Calculated properties

According to r2SCAN + T-matrix and Boltzmann transport, interstitial Fe in bixbyite In2O3 in Ia-3 (charge +2, 4 unpaired electrons, no free-carrier scattering, 1e20 defects/cm³) (remark: this method missed its lab check on dopants that give free carriers; the defect's scattering is probably a little low; leaves out scattering by the defect's spin or reorientation; may not be converged in the phonon mesh; rough, as an atom is too loosely held to be harmonic) has a κ_L (300 K, massless defect, IFC perturbation only) of 8.16 W m⁻¹ K⁻¹.
At the ωB97X-D3(BJ) level, gaseous SnCl3(OMe) (name: trichloro(methoxo)tin) shows a shortest centre–ligand Sn–Cl bond distance of 2.271 angstrom, a maximum centre-to-ligand Sn–Cl distance of 2.285 angstrom, an internuclear separation R(Sn–O) of 1.924 angstrom, a smallest chlorine–tin–chlorine angle of 108 °, a ∠(Cl–Sn–Cl)_max of 111 ° and a Cl-Sn-O bond angle (min.) of 108 °.
According to PBE0-D3(BJ), the gas-phase reaction SiH3(NEt2) → SiH3 + NEt2 (remark: not checked against measurements) has a ΔH_diss(298 K) of the bond of 347.7 kJ/mol and a reaction entropy at a temperature of 298 K and a pressure of 1 bar of 165 J/(mol K).
According to r2SCAN+rVV10//rev-vdW-DF2, the elementary step CH₃C(CH)CH₃* + * → CH₃C(C)CH₃* + H* on Mo(110) (remark: not checked against measurements) has a reaction energy with each species adsorbed separately of -0.50 eV.
At the r2SCAN+rVV10 level, the reaction H2S(g) → S(surface) + H2(g) on S adsorbed on clean Ru(0001), coverage 11.9 nm⁻² (simulation cell with a 0.76 nm² cross-section parallel to the surface) (remark: this method missed its lab check; a rebuilt layer, which a real surface needn't reach) shows a ΔE_r averaged over coverage from 0 to this value of -1.64 eV.
At the r²SCAN level, a single N-for-O substitution in an amorphous InGaZnO₄ model obtained by cooling at 3 K ps⁻¹ (charge +1, as N bonded to an O, with O bonded to Ga at 1.90 Å, Ga at 2.07 Å, and N bonded to In at 2.04 Å, In at 2.08 Å) (remark: a learned potential made the glass) shows a r(O–N) of 1.517 angstrom, a largest harmonic vibrational wavenumber with only the defect atoms free to move of 794 cm⁻¹, a net charge on that O (Bader partitioning) of -0.93 e and a net charge on that N (Bader partitioning) of -0.87 e.
According to rev-vdW-DF2, platinum replacing one aluminum atom in the outermost layer of the (110) surface of CoAl terminated by aluminum and cobalt (remark: this method missed its lab check on pure metals; reference state: run without spin, though it may be magnetic) has a segregation energy relative to the equivalent site 4.1 Å below the surface (negative if this site is favored) of -0.67 eV.
At the r2SCAN+rVV10 level, the reaction Mo(cht)(CO)3 → Mo(cht)(CO)2* + CO (Mo(cht)(CO)3 = tricarbonyl(cycloheptatriene)molybdenum) at a full inhibitor layer of acetic acid (bound by AcOH + OH* → C2H3O2* + H2O; 3.4 per nm²) on amorphous SiO2 with 4.1 OH per nm² (1.45 nm² cell) (remark: not checked against measurements; a spectator ligand has slipped on or left its metal; one patch of a glass that a learned potential made; the separated products may be too high; the slab has a lower form) shows an E(separated products) − E(separated reactants) of 1.75 eV.
According to LAK ΔSCF on r2SCAN geometries, an O atom (neighbours Ga at 1.82 Å (which has 4 O), Ga at 1.84 Å (5 O), Ga at 1.85 Å (4 O)) in non-crystalline Ga₂O₃ (quenched sample no. 1, free of defects) (remark: not checked against measurements; a learned potential made the glass) has a core-electron binding energy shift ΔCEBE of O 1s from the O mean in the defect-free film of 0.49 eV.
At the harmonic transition-state theory on r2SCAN+rVV10//rev-vdW-DF2 level, the reaction Rh(acac)(cod)* → Rh(acac)* + cod* on Rh(111) (acac: acetylacetonate, cod: 1,5-cyclooctadiene) (remark: the same calculation in rev-vdW-DF2 missed its lab check on barriers; the path may rise further; only an estimate, as no saddle converged; the slab's lower magnetic state isn't used) shows a log10 k_f(200 °C) in s⁻¹ of -1.5, a log10 k_f(300 °C) in s⁻¹ of 1.2, a log10 k_f(400 °C) in s⁻¹ of 3.1, a log10 of the backward rate constant in site⁻¹ s⁻¹ at 300 °C and unit coverages of 6.1 and a base-10 logarithm of the reactive sticking coefficient at 300 °C of 0.0.
At the r²SCAN level, the Σ59 (553)[1-10] symmetric tilt grain boundary in diamond-cubic Si (remark: not checked against measurements) shows a bulk W_sep on the GB planes of 3.35 J/m².
According to r2SCAN with HSE06 band edges, phosphorus replacing oxygen in tetragonal GeO₂ (remark: an unsure finite-size correction; the host's gap may be too narrow; this method missed its lab check) has an E(5+/3+) - E_VBM of 1.89 eV, an E_CBM - E(5+/3+) of 1.87 eV, an E(3+/0) - E_VBM of 2.54 eV and an E_CBM - E(3+/0) of 1.22 eV.
According to r²SCAN, an O atom (bonded to 2 In and 2 Ga; 3.37 Å from the defect) at an O vacancy holding one H (charge -1; as H on metal; the missing O was bonded to 2 In and 1 Zn; nearest metals In at 2.0 Å, Zn at 2.3 Å, In at 2.5 Å, Ga at 2.8 Å and Ga at 3.4 Å) in amorphous oxide with a metal composition of In:Ga:Zn = 3:2:1 (remark: such values missed their lab check; a learned potential made the glass; it may ionize in a larger cell; metals trap two of the electrons, and in HSE06 such forms are almost never as stable as charge +1) has an oxygen-17 quadrupolar coupling C_Q of -2.98 MHz and a quadrupolar asymmetry parameter η_Q of 0.59.
At the LAK on r2SCAN geometries level, an In atom (bonded to 6 O at 2.05 to 2.45 Å) in amorphous oxide with a metal composition of In:Ga:Zn = 2:1:1 (quenched sample no. 3, free of defects) (remark: such values missed their lab check, which had only other elements; a learned potential made the glass) shows a quadrupole coupling constant C_Q of ¹¹⁵In of 314 MHz.
At the r2SCAN-D4/SMD//B3LYP-D4 level, the aqueous cleavage of the Si-Si bond of SiH2(OH)-SiH3 (a cluster model of silicon) by water (3 further explicit waters, in pure water, direct path with no adduct) (remark: this method missed its lab check) shows a relative Gibbs energy of the pre-reactive complex (25 °C, separated reactants as zero) of 9.2 kJ/mol, a free-energy barrier from the infinitely separated reactants to the first TS at 25 °C (Si–O bond formation, Si–Si bond rupture and H transfer) of 98.8 kJ/mol, a Gibbs free energy change from the separated reactants to the bond-cleaved intermediate bearing a new group on the central atom at 25 °C of 69.1 kJ/mol and a G(product complex) − G(separated reactants) at 25 °C of -88.9 kJ/mol.
At the RPBE//rev-vdW-DF2 level, CH₃NCH₂(ads) → CH₃NCH(ads) + H(ads) on C54-TiSi₂(131) (Si/Ti termination, a < b < c) (remark: not checked against measurements) shows a reaction energy with each species adsorbed separately of 0.22 eV.